Lu2Sc2S4Br3Cl (#42) / DFT-r2SCAN (remark: doubtful: it includes the strain energy of another functional's geometry) / formation energy referenced to the Pmm2 phases of LuScS2Br2 and LuScS2Cl2 2.598 meV per atom